Computed values

SrGaGe (space group P6_3/mmc, no. 194) (at the r2SCAN equilibrium geometry) was studied in r2SCAN, where its ⟨vF⟩ equals 5.00 ×10⁵ m/s.

B2 ZrOs (at the r2SCAN equilibrium geometry) was studied in r2SCAN+SOC, where its ⟨vF⟩ equals 8.77 ×10⁵ m/s.

Pd13Tl9 (space group P-3m1, no. 164) (at the r2SCAN equilibrium geometry) was studied in LAK, where its ⟨vF⟩ equals 5.53 ×10⁵ m/s.

LuNiGa4 (space group Cmcm, no. 63) (relaxed using the r2SCAN functional, a the shortest axis and b the longest) was studied in r2SCAN, where its ⟨vF⟩ equals 7.77 ×10⁵ m/s.

Within HSE06, Zr5InPb3 (space group P6_3/mcm, no. 193) (at the r2SCAN equilibrium geometry) is found to have a ⟨vF⟩ of 4.10 ×10⁵ m/s.

Within PBEsol, Na3B20 (space group Cmmm) (r2SCAN structure, axes c < a < b) is found to have a ⟨vF⟩ of 6.42 ×10⁵ m/s.

α-AuSe (space group C2/m) (r2SCAN structure, axes b < c < a) was studied in LAK (remark: without dispersion, so weakly bound layers or chains may lie too far apart; its Fermi surface is small, so slight doping could change this greatly), where its ⟨vF⟩ equals 3.90 ×10⁵ m/s.

Pd3Pb (space group Pm-3m, no. 221) (at the r2SCAN equilibrium geometry) was studied in PBEsol, where its ⟨vF⟩ equals 2.94 ×10⁵ m/s.

Within r2SCAN, MAX-phase Ti2GeC (at the r2SCAN equilibrium geometry) is found to have a ⟨vF⟩ of 5.61 ×10⁵ m/s.

BaAu2In2 (space group Pnma, no. 62) (r2SCAN-relaxed structure, b < a < c) was studied in HSE06, where its ⟨vF⟩ equals 5.73 ×10⁵ m/s.

Ba5Ga5Pb (space group P-6m2) (r2SCAN structure) was studied in r2SCAN+SOC, where its ⟨vF⟩ equals 4.55 ×10⁵ m/s.

Within HSE06, Hg (space group R-3m, no. 166) (at the r2SCAN equilibrium geometry) (remark: the lattice has imaginary phonons at 295 K in one or more functionals) is found to have a ⟨vF⟩ of 16.0 ×10⁵ m/s.